DFT (r2SCAN) predicts that Fe4CoNiB4 (C2/m) (remark: doubtful: the cell and its end members may not have kept one structure) has an excess enthalpy over a mechanical mixture of Cmmm Fe2NiB2 and Cmmm Fe2CoB2 of -7.575 meV/atom.